K<sub>2</sub>MgH<sub>3</sub>F (space group Immm), (001) plane strained biaxially by +1%
functional: r2SCAN meta-GGA
average volume per atom: 15.7 Å³ per atom

MnFe<sub>3</sub>Al<sub>6</sub> (space group Amm2)
functional: DFT (PBEsol)
DOS within ~0.4 eV of E<sub>F</sub>: 0.778 states/eV per atom
spin polarisation of the electronic states near the Fermi level: -38.79 %
highest zone-center phonon frequency of the computed cell: 404.7 1/cm
maximum atom-resolved spin moment: 1.506 Bohr magnetons
mixing enthalpy with respect to I4/mmm Fe<sub>2</sub>Al<sub>3</sub> and I4/mmm Mn<sub>2</sub>Al<sub>3</sub>: 7.243 meV per atom

1T-VSe<sub>2</sub>
functional: HSE12s
calculated band gap: 0.00 eV

Na<sub>2</sub>BaSrSb<sub>2</sub> (space group P-4m2)
functional: PET-OMAD-S (machine-learned potential)
wavenumber of the lowest-lying optical phonon at the Brillouin zone centre (negative if imaginary): 48.03 1/cm